Formula, Symmetry, Functional, Result
K2PrBr5, Pnma, r2SCAN+rVV10, elastic constant (C44) 16.8 GPa; elastic constant (C55) 8.9 GPa; elastic constant (C66) 13.3 GPa
Ba5Ga6O14, Cmc21, r2SCAN, energy above hull 42 meV/atom; cohesive energy 5.18 eV/atom; density 5.45 g/cm³